β-Si₃N₄, Ta interstitial defect (Taᵢ), defect charge +2, electron spin 3/2, point symmetry ~S₆ / hybrid DFT (HSE06) / spin population summed over all N atoms 0.52 electrons / spin population summed over all Si atoms 0.24 electrons / spin population summed over all Ta atoms 2.25 electrons